Computed values

Calculations on Ti4VGa3 (space group I4/mcm) with r2SCAN yield a mean Bader basin volume (Ti) of 12.2 Å³, a mean Bader basin volume (V) of 13.5 Å³ and a mean Bader basin volume (Ga) of 21.4 Å³.
Calculations on Ag2SbTe2Se (space group Cmc21) with r²SCAN+rVV10 yield a volume of 29 Å³ per atom.
With r²SCAN+rVV10, we obtain for RbZnSbTe3 (space group Cmcm) a states at the Fermi level of 0.028 per eV per atom.
With r²SCAN+rVV10, we obtain for PaGeSe3 (space group Pmc21) a largest spin moment within a sphere of 0.71 μB and a best other order less best altermagnet of -0.8 meV per magnetic atom.
With r2SCAN, we obtain for the 99Ru Mössbauer parameters of ordered Hf0.2Ti0.8Ru (space group P4/mmm) a mean isomer shift against Ru metal of 0.00 mm/s.
Calculations on SrCuSbSe3 (space group P21/m) with r²SCAN+rVV10 yield an electrons per atom (filled shells, Cu 3d) of 9.8, a band centre from the valence band top (filled shells, Cu 3d) of -2.03 eV, an electrons per atom (filled shells, Sb 5s) of 2.0, a band centre from the valence band top (filled shells, Sb 5s) of -8.67 eV, an electrons per atom (filled shells, Sb 5p) of 2.3 and an electrons per atom (filled shells, Se 4p) of 4.9.
With r2SCAN, we obtain for PdSe2 (space group Pbcn) a reflectance (450 nm) of 41 %, a reflectance (550 nm) of 51 %, a reflectance (633 nm) of 54 % and a reflectance (650 nm) of 53 %.
With r2SCAN, we obtain for TiZnIn (space group P63/mmc) a bulk modulus of 96 GPa.
With r2SCAN, we obtain for Y2PtGa10 (space group I4/mmm) a colour CIELAB (L*) of 83, a colour CIELAB (a*) of -1, a colour CIELAB (b*) of 1 and a colour CIELAB (C*) of 1.
Calculations on La2YAl2 (space group Immm) with r2SCAN yield a unscreened plasma energy of free electrons of 3.21 eV, a least unscreened plasma energy over polarisations of 2.90 eV, a lowest plasmon of 12.46 eV, a plasmonic quality −ε1/ε2 at 633 nm of 0.13, a sunlight absorbed by an opaque piece of 41 % and a daylight through a 10 nm film of 24 %.
Calculations on Rb2SnH4 (space group P21/m) with r2SCAN yield a mean Bader charge (Rb) of 0.81 e, a mean Bader charge (Sn) of 0.58 e and a mean Bader charge (H) of -0.55 e.
Calculations on ordered BaPd3Ga0.5Al0.5 (space group R-3m) with r2SCAN yield a states at the Fermi level per eV per atom of its element (Ba 5d) of 0.086, a states at the Fermi level per eV per atom of its element (Pd 4d) of 0.061, a states at the Fermi level per eV per atom of its element (Ga 4s) of 0.002, a states at the Fermi level per eV per atom of its element (Ga 4p) of 0.037 and a states at the Fermi level per eV per atom of its element (Al 3p) of 0.17.
With r²SCAN+U+rVV10, we obtain for CoPaI6 (space group P-31m) a nearest neighbours (Co–I) of 2.85 Å and a nearest neighbours (Pa–I) of 2.94 Å.
With r2SCAN, we obtain for SrMnN2 (space group Cmce) a mean spins with what they induce (Mn) of 2.27 μB.
Calculations on La2Ir4GaAs3 (space group P-4m2) with r2SCAN yield a calculated band gap of 0.0 eV.
Calculations on CaLa2Ga6 (space group P6/mmm) with r2SCAN yield an interband ε2 (3 eV) of 15 and an interband ε2 (5 eV) of 9.3.